DFT results

Compound, Space group, Case, Functional, Remark, Result, experiment
triclinic Rb₂AsPS₄, P1, -, r²SCAN, -, E_form -0.79 eV atom⁻¹, -
hexagonal NaRh₃B, P6/mmm, -, mBEEF, -, cell volume per atom 13.7 Å³/atom, -
orthorhombic TiSnS₂Se₂, Imm2, -, PBEsol, without LO-TO splitting, highest optical phonon frequency at Γ 343 cm^-1, -
rock-salt gallium telluride, Fm3̄m, +0.75% biaxial strain in the (001) plane, HSE06, -, density of states N(E) averaged over approximately E_F ± 0.2 eV 0.395 states/eV per atom; Fermi velocity averaged over the Fermi surface 11.26 10⁵ m/s; E(ε) − E(0) -0.472 meV/atom; mean in-plane stress σ_∥ (positive = tensile) -0.088 GPa, -
CsRbK2Au2Bi2, Pm, -, r²SCAN, doubtful, mean electronic dielectric constant ε_∞ 7.556; mean long-wavelength refractive index 2.749, -
hexagonal MoO₃ (molybdenum(VI) oxide), P6₃, -1.2% biaxial strain in the (10-10) plane, r²SCAN, -, static dielectric constant ε_0 16.8, "unstrained MoO3 (Pnma): static permittivity 18 (298 K, at 1-40 kHz)"
orthorhombic TaNbCN, Pmm2, -, r2SCAN-L, -, density of states N(E) averaged over approximately E_F ± 0.2 eV 0.565 states/eV per atom; Fermi velocity averaged over the Fermi surface 3.581 10⁵ m/s, -
tetragonal ordered MgGe₀.₅Si₀.₅As₂, I4̄2m, -, HSE06, -, electron effective mass 0.09 m_e, -
rhombohedral ordered Mg₀.₈Zn₀.₂O, R3̄m, +0.8% biaxial strain in the (0001) plane, rigid-ion Morse (force field), -, cell volume per atom 9.5 Å³/atom, -
tetragonal Y₂ScAg, P4mm, -, HSEsol, -, density of states N(E) averaged over approximately E_F ± 0.2 eV 1.126 states/eV per atom; Fermi velocity averaged over the Fermi surface 2.752 10⁵ m/s, -
TiPtS2Se2, P3m1, -, r2SCAN-L, doubtful: it includes the strain energy of another functional's geometry, E_form -0.87 eV atom⁻¹, -
monoclinic ordered Mg₀.₈Zn₀.₂S₀.₄Se₀.₂Te₀.₄, Cm, -, PBEsol, -, static dielectric constant ε_0 8.5, -
tetragonal CaLa₂YRu, P4/mmm, on the lattice of SrLa2YRu, HISS+SOC, -, calculated bandgap energy 0.00 eV, -
Al2AgCu5, P4/mmm, -, EAM (force field), without LO-TO splitting, highest optical phonon frequency at Γ 279 cm^-1, -
tetragonal NbAsP, P4/nmm, -, PBEsol, -, E_form -0.62 eV atom⁻¹, -
cubic ZnRhCuSi, F4̄3m, -, LDA, -, density of states N(E) averaged over approximately E_F ± 0.2 eV 0.412 states/eV per atom; Fermi velocity averaged over the Fermi surface 7.372 10⁵ m/s, -
orthorhombic Be₄TeO₃, Amm2, -, SOGGA11-X, -, median energy of optical transitions 9.549 eV, -
monoclinic ordered Sc₂Se₂Te₀.₅S₀.₅, C2/m, -, r²SCAN, -, hole conductivity effective mass (directional harmonic mean) 0.352 m_e; highest zone-center phonon frequency of the computed cell 306.3 cm^-1; alloy formation enthalpy from the Immm parent compounds Sc₂Se₂Te and Sc₂Se₂S 28.07 meV/atom, -
monoclinic ordered CrIn₀.₅Ga₀.₅O₃, Pm, -, PBEsol, -, E_form -1.75 eV atom⁻¹, -
monoclinic AgAu₂Al, Cm, -, HSE06, -, calculated bandgap energy 0.00 eV, -
orthorhombic ordered In₀.₂₅Al₀.₇₅Sb, Pmm2, -1.6% uniaxial strain along [100], r²SCAN, -, E(ε) − E(0) 1.992 meV/atom; uniaxial tensile stress (negative in compression) -1.306 GPa, -
monoclinic InGa₃As₃N, Pm, +2.4% uniaxial strain along [001], r2SCAN+D3(BJ)-ATM, -, E(ε) − E(0) 4.682 meV/atom; uniaxial tensile stress (negative in compression) 3.053 GPa, -
wurtzite magnesium selenide, P6₃mc, +2.4% biaxial strain in the (10-10) plane, WC, -, cell volume per atom 26.8 Å³/atom, -
trigonal V₂Fe, P3̄m1, at 2.5 GPa, HISS, without LO-TO splitting, highest optical phonon frequency at Γ 341 cm^-1, -